crystal  space group  functional  photon energy at which the direct absorption coefficient reaches 1 μm⁻¹ [eV]  calculated excess of the optical onset over the energy gap [eV]  photon energy at which the direct absorption coefficient reaches 10 μm⁻¹ [eV]  coefficient of direct absorption for 589 nm light [per μm]  limiting efficiency of a 0.5-micrometre-thick solar cell based on the direct absorption spectrum [%]
CH5NaO6P2  P2_1/c  r2SCAN+rVV10 shifted to the HSE06 gap  8.16  0.37  9.05  0.00  0.0
CH3N5  P2_12_12_1  r2SCAN+rVV10 shifted to the HSE06 gap  5.00  0.07  5.46  0.00  0.0
InIrF6  C2/m  r2SCAN+rVV10 shifted to the HSE06 gap  3.90  0.35  4.27  0.00  0.2
PbPtF6  R-3m  r2SCAN shifted to the HSE06 gap + spin-orbit coupling  4.31  0.76  6.11  0.00  0.0